{"compound": "Ho2V2O7 pyrochlore", "method": "r2SCAN+U+rVV10", "mass per unit volume [g/cm^3]": 7.36, "energy above the lowest-energy combination of other phases [meV per atom]": 30}
{"compound": "Sm4InSe2", "space_group": "Cmcm", "method": "r2SCAN+rVV10", "mass per unit volume [g/cm^3]": 7.25, "energy above the lowest-energy combination of other phases [meV per atom]": 18, "Fermi-level density of states [per eV per atom]": 0.66}
{"compound": "Ti6Ga2N", "space_group": "P-3m1", "method": "r2SCAN", "mass per unit volume [g/cm^3]": 5.50, "energy above the lowest-energy combination of other phases [meV per atom]": 27, "cohesion energy [eV/atom]": 5.07, "Fermi-level density of states [per eV per atom]": 0.40}
{"compound": "Ti2NbPb", "space_group": "P4/mmm", "method": "r2SCAN", "mass per unit volume [g/cm^3]": 8.75, "cohesion energy [eV/atom]": 4.80, "Fermi-level density of states [per eV per atom]": 0.646}
{"compound": "CoRu7", "space_group": "P-6m2", "system": "no spin", "method": "r2SCAN", "mass per unit volume [g/cm^3]": 12.13, "cohesion energy [eV/atom]": 6.02, "Fermi-level density of states [per eV per atom]": 0.955}
{"compound": "ordered CaSe0.2S0.8", "space_group": "I4/mmm", "method": "r2SCAN", "mass per unit volume [g/cm^3]": 2.85, "energy above the lowest-energy combination of other phases [meV per atom]": 8, "cohesion energy [eV/atom]": 4.90}
{"compound": "KNi2S2", "space_group": "I4/mmm", "method": "r2SCAN", "mass per unit volume [g/cm^3]": 4.06, "energy above the lowest-energy combination of other phases [meV per atom]": 41, "cohesion energy [eV/atom]": 3.95, "Fermi-level density of states [per eV per atom]": 0.58}
{"compound": "TlIn3Bi4", "space_group": "P-43m", "system": "NM calculation", "method": "r2SCAN+rVV10", "mass per unit volume [g/cm^3]": 8.78, "cohesion energy [eV/atom]": 2.52, "Fermi-level density of states [per eV per atom]": 0.544}